Simulation summary

α-cristobalite SiO2(101) with 4.9 single silanols per nm², band of the O-H stretch of weakly hydrogen-bonded OH bonded to Si (the higher in wavenumber of 2 such; one mode per cell) at the reacting site after the step O-Ru(C5H5)* + H2O + H2O → O-Ru(OH)* + CpH + H2O (earlier: RuCp2 binds at O-H and loses Cp as CpH), 1.6 nm² cell
functional: r²SCAN+rVV10
remark: not checked against measurements; the product may have lower forms
out-of-plane IR intensity per cell: 18 km/mol

β-Si3N4(0001) with NH2 and NH coverages of 6.0 and 6.0 nm⁻², band of the N-H stretch of hydrogen-bonded NH2 bonded to Si (one mode per cell) at the reacting site before the step N-HfCl(NH2)2* + NH3 → N-Hf(NH2)3* + HCl (earlier: HfCl4 binds at N-H and loses Cl as HCl, then NH3 replaces the grafted group's Cl with NH2, releasing HCl (twice)), supercell cross-section 1.5 nm²
functional: rev-vdW-DF2
remark: not checked against measurements
out-of-plane IR intensity per cell: 27 km/mol

amorphous InGaZnO4 surface carrying 6.9 × 10¹⁴ OH/cm², band of the bend of OH bonded to Ga and In (the 3rd highest in wavenumber of 4 such; one mode per cell) at the reacting site before the step O-SiH2(NEt2)* + H2O → O-SiH2(OH)* + HNEt2 (earlier: SiH2(NEt2)2 binds at O-H and loses NEt2 as HNEt2), supercell cross-section 1.2 nm²
functional: rev-vdW-DF2
remark: not checked against measurements; one small patch, and a learned potential made the glass
out-of-plane IR intensity per cell: 6.0 km/mol

clean (2 × 1) Si(001) surface, band of the Ge-Si stretch of SiH2 bonded to C and Ge (one mode per cell) at the reacting site after the step SiH3CH3(g) → SiH2CH3* + H* (at neighbouring atoms of two dimers in one row (bare Ge and bare Ge)), supercell cross-section 2.4 nm²
functional: r²SCAN+rVV10
remark: not checked against measurements; the product may have lower forms
out-of-plane IR intensity per cell: 0.3 km/mol

OH-covered monoclinic HfO2(-111) (2.3 terminal OH nm⁻², 2.3 bridging OH nm⁻²), band of the O-H stretch of hydrogen-bonded OH bonded to two Hf (the higher in wavenumber of 2 such; one mode per cell) at the reacting site after the step O-H* + Si(nPr)Cl3 → O-Si(nPr)Cl2* + HCl, supercell cross-section 1.3 nm²
functional: r²SCAN+rVV10
remark: not checked against measurements; the product may have lower forms
out-of-plane IR intensity per cell: 43 km/mol

Ru(0001) with a (2×2) O adlayer at quarter-monolayer coverage in hcp hollows, band of the torsion of CH3 bonded to C (mixed with the motion of the slab's own bonds; one mode per cell) at the reacting site after the step ZnEt2 → ZnEt* + Et*, supercell cross-section 1.0 nm²
functional: DFT-PBEsol
remark: not checked against measurements; the product may have lower forms
out-of-plane IR intensity per cell: 0.6 km/mol